r2SCAN predicts that BeCa3O4 (I-42m) has a lowest q = 0 optical phonon frequency ν_opt (minus sign if imaginary) of 155.0 cm-1, a direction-averaged optical dielectric constant of 3.441, a mean long-wavelength refractive index of 1.855 and a birefringence n_∥ − n_⊥ relative to the optic axis of -0.027.
PET-MAD-S 1.6+D3(BJ) (machine-learned potential) gives Rb4HCl3 (Cmmm) a G_VRH of 9.44 GPa, a Hill Young's modulus E_H of 23.62 GPa, a VRH Poisson's ratio of 0.250, an isotropic aggregate V_P of 3.195 km s⁻¹, a speed of sound (shear waves, polycrystal) of 1.843 km s⁻¹ and an elastic-constant Debye temperature T_D of 188.9 K.
Experimentally, ZnSe (F-43m) has a band gap of 2.8 eV (0 K). HSE06 predicts that zinc-blende ZnSe (F-43m) has a calculated energy gap of 2.43 eV.
optB88-vdW gives LaGeS (P4/nmm, No. 129) a density of states N(E) averaged over approximately E_F ± 0.2 eV of 0.481 states/eV per atom.
PBEsol gives Sr2Al2Si2P5N (P1, No. 1) a G_VRH of 31.22 GPa, a Hill Young's modulus E_H of 82.69 GPa, a highest Γ-point phonon frequency of the simulation cell of 766.5 cm-1, a VRH Poisson's ratio of 0.324, an isotropic aggregate V_P of 6.259 km s⁻¹ and a speed of sound (shear waves, polycrystal) of 3.191 km s⁻¹.
HSE06+D3 gives ordered GaTe0.5Se0.5 (P-6m2, No. 187) (-2.4% uniaxial strain along [11-20]) a V/N of 27.5 Å^3/atom.
MS-PBEl predicts that PtS (P42/mmc) (-4.5% biaxial strain in the (100) plane, other dimensions held) has an energy difference ΔE with respect to the unstrained lattice of 106.4 meV/atom and a half-trace of the in-plane stress tensor (compression negative) of -22.68 GPa.
HSE06 predicts that TiTa2Nb3C3 (titanium tantalum niobium carbide) (R3, No. 146) has a calculated energy gap of 0.00 eV.